Computed values

crystal  symmetry  functional  result
Pt₂LuB  #180  DFT-r2SCAN  density 15.17 g/cm3; energy relative to the most stable decomposition products -81 meV/atom; cohesive energy Ec 6.55 eV atom⁻¹; density of states at the Fermi level 0.19 per eV per atom
Sc2CBrCl  P3m1  r2SCAN+rVV10  magnetic moment per atom 0.00 μB/atom